First-principles data

* bare Pt(111), surface Pt atom (bonded to H and 9 Pt, and to 2 B of the adsorbate; 0.2 Å above the adsorbate-free surface's top heavy atom) beside reacted B2H6 (split into B2H3 (on Pt) and 3 × H (on Pt)), coverage 0.94 per nm²: r²SCAN+rVV10 (remark: other products may be lower) bond length Pt-H 1.91 Å, shortest bond length Pt-Pt 2.77 Å, longest bond length Pt-Pt 2.91 Å, bond length Pt-B (to the adsorbate) 2.13 Å